Simulation summary

One impact of a neutral 25 eV Ar atom on aminated monoclinic HfO₂(001) with 3.8 bridging NH₂ and 3.8 bridging OH per nm² (incident along the normal, aimed at a point 0.1 Å from the highest Hf atom, on a line that passes 1.90 Å from H 1.2 Å above the top and 1.82 Å from N 0.4 Å above the top, slab at 0 K, at the moment of the greatest force on the projectile) was studied in DFT (r2SCAN) (remark: not checked against measurements; one trajectory, not a mean), where its potential energy U, with U = 0 for the slab at rest and the projectile infinitely far away equals 18.98 eV.